Computed values

- O vacancy near the interface of the (001) face of monoclinic HfO2 on amorphous SiO2, 0.2 Å into the monoclinic HfO2 from interface 1, at a site bonded to 2 Hf + 1 Si: HSE06 hybrid DFT (remark: one site in one model; this method missed its lab check; includes rebonding) ε_opt(-2→-1) above the m-HfO2 VBM 4.45 eV, lattice relaxation energy following the vertical -2 → -1 transition 1.12 eV, total mass-weighted displacement, -1/-2 9.3 amu^½ Å